Q: What does MGGAC give for ordered Ti$_{0.5}$Zr$_{0.5}$Al$_{2}$ (space group F$\bar{4}$3m)?
A: The reflectance R at λ = 589 nm is 55.30 %, the 589 nm refractive index is 3.756, the k at 589 nm is 3.315, the 193 nm refractive index is 1.450 and the k at 193 nm is 2.993.

Task: estimate the HSE result for ordered Cd$_{0.5}$Mg$_{0.5}$S (space group I$\bar{4}$2d) (on the lattice of PbMgS2).
Answer: calculated direct band gap 2.488 eV and hole conductivity effective mass (directional harmonic mean) 0.603 m₀

Q: What does HSE give for CuHg$_{2}$AlTe$_{4}$ (space group Pmn2$_{1}$) (-2% uniaxial strain along [100])?
A: The calculated E$_{gap}$ is 0.90 eV.

Q: What does HSE give for CoC$_{4}$N$_{2}$H$_{4}$Br$_{2}$ (space group Cmmm)?
A: The calculated E$_{gap}$ is 1.86 eV.